Simulation summary

Within rev-vdW-DF2 on r2SCAN+rVV10 geometries, the reaction Si-H + H2S → Si-SH + H2 of one molecule with one Si-H bond in hydrogenated amorphous silicon carbonitride (SiCN:H) with 39% H (modelled as Si36N22C28H54) (at one 1.49 Å bond picked as typical, with the attacked Si bonded to H at 1.49, N at 1.73, N at 1.78 and C at 1.95 Å, and the leaving H to 1 Si) (remark: not checked against measurements; the glass is a bond-switching model) is found to have an insertion energy of the intact molecule from the gas phase to a site beside the bond in the empty glass of -0.47 eV.